[r2SCAN] Fe₆GaSi (space group No. 123), V_Fe×, 1a site (0, 0, 0), Fe-rich conditions: defect formation energy = 0.85 eV